Calculations on the band of the scissor of NH2 bonded to Si (6 modes per cell) at the reacting site after the step N-MoF5* + N2H4 → N-MoF4(NHNH2)* + HF (earlier: MoF6 binds at N-H and loses F as HF; one surface proton had also moved) on β-Si₃N₄(0001) with 6.0 NH₂/nm² and 6.0 NH/nm² (1.5 nm² cell) with r2SCAN+rVV10 (remark: not checked against measurements; the product may have lower forms) yield a surface-normal component of the infrared intensity per cell of 110 km/mol.
With r2SCAN+rVV10, we obtain for the band of the O-H stretch of hydrogen-bonded OH bonded to In and Si (one mode per cell) at the reacting site after the step O-H* + InMe3 → O-InMe2* + CH4 on SiO₂(101) (α-cristobalite, 4.9 single silanols/nm²) (1.6 nm² cell) (remark: not checked against measurements; the product may have lower forms) a surface-normal component of the infrared intensity per cell of 0.9 km/mol.
Calculations on the band of the symmetric Si-H stretch of SiH2 bonded to Cl and Si (one mode per cell) at the reacting site after the step SiH2Cl2(g) → SiH2Cl* + Cl* (at two bonded surface atoms (bare Si and bare Si)) on otherwise H-passivated (110) surface of Si (1.3 nm² cell) with DFT (PBEsol) (remark: not checked against measurements; the product may have lower forms) yield a surface-normal component of the infrared intensity per cell of 0.6 km/mol.
Calculations on the band of the bend of OH bonded to two Hf and Mo (the lower in wavenumber of 2 such; one mode per cell) at the reacting site after the step Mo(CO)6 → Mo(CO)5* + CO on hydroxylated monoclinic HfO2(-111), with 2.3 terminal OH and 2.3 bridging OH per nm² (1.3 nm² cell) with rev-vdW-DF2 (remark: not checked against measurements; the product may have lower forms) yield a surface-normal component of the infrared intensity per cell of 1.7 km/mol.
Calculations on the band of the Al-F stretch of F bonded to Al (the lower in wavenumber of 2 such; 2 modes per cell) on amorphous Al₂O₃ with a surface fluorine concentration of 7.2 at./nm² (1.1 nm² cell) with DFT (PBEsol) (remark: not checked against measurements; one small patch, and a learned potential made the glass) yield a surface-normal component of the infrared intensity per cell of 40 km/mol.